DFT results

* Al on Ti's site in a stack of amorphous Al2O3 between TiN(001) electrodes with 5.2 more O per nm², 2.0 Å from the electrode's outer plane at interface 1, at a site bonded to 5 N + 1 O, 8.6×10¹³ per cm²: r²SCAN (remark: one site in one model; the defect moves or rebonds away from this site; includes another atom's leaving its site) d(Al–O), shortest bond of the Al atom 1.84 Å, Bader charge on Al 2.59 e
* Al on N's site in a stack of monoclinic ZrO₂(010) between TiN(001) electrodes, 2.4 Å from the electrode's outer plane at interface 1, at a site bonded to 5 Ti, 9.2×10¹³ per cm²: r²SCAN (remark: one site in one model; the defect moves or rebonds away from this site; includes another atom's leaving its site) d(Al–O), shortest bond of the Al atom 1.79 Å, Bader charge on Al 2.53 e